Q: What does HSE06 hybrid DFT give for Na3Ce3PaS8 (space group R-3m)?
A: The computed minimum direct energy gap is 1.61 eV.